- C on O's site with added H near the interface of amorphous SiO2 on amorphous InGaZnO4, 2.5 Å into the amorphous InGaZnO4 from interface 2: HISS (remark: one site in one model; a metastable level in HSE06; the glass itself may hold the carrier; includes a wider rearrangement of the stack; an unsure charge correction; the same calculation in HSE06 missed its lab check) transition level above valence band of amorphous InGaZnO4 (+3/+2) 3.24 eV